We ran GGA-PBEsol on AlN3Sc2 (P-3m1, no. 164) and found that its lattice parameter a is 3.078 Å, its unit cell dimension c is 14.97 Å, its calculated density is 4.296 g/cc, its average nearest-neighbor distance is 2.155 Å, its minimum first-shell coordination distance d_min of N is 2.103 Å and its longest N–X distance (X = first-shell neighbor) is 2.208 Å.